Compound	Space group	System	Theory	Volume [Å³/atom]
HgZn2SeTe2	P3m1, No. 156	at 4 gigapascals	revPBE	28.1